First-principles data

Formula & Space group & Case & Method & Wavenumber below which modes carry 50% of the heat in a polycrystal with 100 nm grains [cm⁻¹] & Wavenumber below which modes carry 90% of the heat in a polycrystal with 100 nm grains [cm⁻¹] \\
\hline
Mg2FeRuO6 & R3 & at 300 K & r2SCAN+U & 111 & 215 \\